We ran DFT-PBEsol on the band of the antisymmetric N-C stretch of CH3 bonded to N (mixed with the rock of CH3 bonded to N; the lower in wavenumber of 2 such; one mode per cell) at the reacting site after the step O-H* + HfCp(NMe2)3 → O-Hf(NMe2)3* + CpH on α-cristobalite SiO2(101) surface with 4.9 single silanol groups per nm² (1.6 nm² cell) (remark: the product may have lower forms) and found that its mean length of the stretching bonds is 1.465 Å.

When the band of the Si-O stretch of O bonded to Ga and Si (mixed with the Ga-O stretch of O bonded to Ga and Si; one mode per cell) at the reacting site before the step O-H* + O-SiMe2(NMe2)* → (O)2SiMe2* + HNMe2 (earlier: SiMe2(NMe2)2 binds at O-H and loses NMe2 as HNMe2) on amorphous InGaZnO4 with 6.9 OH per nm² (1.2 nm² cell) is calculated with rev-vdW-DF2 (remark: one small patch, and a learned potential made the glass), the mean length of the stretching bonds is 1.639 Å.

When the band of the N-H stretch of weakly hydrogen-bonded NH bonded to two Si (one mode per cell) at the reacting site after the step Ru(chd)(CO)3 → Ru(chd)(CO)2* + CO (chd = 1,3-cyclohexadiene) on β-Si3N4(0001) (NH2: 6.0 nm⁻², NH: 6.0 nm⁻²) (1.5 nm² cell) is calculated with rev-vdW-DF2 (remark: the product may have lower forms), the mean length of the stretching bonds is 1.027 Å.

We ran DFT-PBEsol on the band of the O-H stretch of OH bonded to Al (one mode per cell) at the reacting site before the step O-H* + SiMe3(NMe2) → O-SiMe3* + HNMe2 on hydroxylated α-Al2O3(1-102), with 4.1 terminal OH and 4.1 bridging OH per nm² (1.2 nm² cell) and found that its mean length of the stretching bonds is 0.968 Å.

When the band of the antisymmetric C-H stretch of CH2 bonded to C and three Ru (one mode per cell) at the reacting site after the step ZnEt* → Zn* + Et* (earlier: ZnEt2 dissociates at its bond to Et) on clean (0001) surface of ruthenium (1.0 nm² cell) is calculated with rev-vdW-DF2 (remark: the product may have lower forms), the mean length of the stretching bonds is 1.163 Å.

When the band of the Sn-H stretch of SnH bonded to three Si (one mode per cell) at the reacting site before the step H* + H* → H2(g) (at neighbouring atoms of two dimers in one row (Si-H and Sn-H)) on hydrogen-terminated Si(001) 2×1 surface (2.4 nm² cell) is calculated with r²SCAN+rVV10, the mean length of the stretching bonds is 1.716 Å and the Cartesian force constant between the bond's two atoms (along the bond) is 12.3 eV/Å².

When the band of the O-C stretch of CH3 bonded to O (one mode per cell) at the reacting site before the step OMe* → O* + CH3* (earlier: OMe is adsorbed alone) on clean (110) surface of molybdenum (1.1 nm² cell) is calculated with rev-vdW-DF2, the mean length of the stretching bonds is 1.446 Å.